compound	system	method	Wiberg bond index of the Si–O bond to the leaving group	IAO charge on the central Si atom [e]	IAO-derived partial atomic charge on the O being displaced [e]	Si-F WBO (bond being formed)
the first transition state in the aqueous cleavage of the Si-O bond of Si(OSiH3)(OH)2-OH (a cluster model of SiO2) by HF	3 further explicit waters, etchant at 1 mol/L, associative path; at this point: Si-F forms and 2 H transfers	ωB97M-V/SMD//B3LYP-D4	0.68	1.90	-0.88	0.27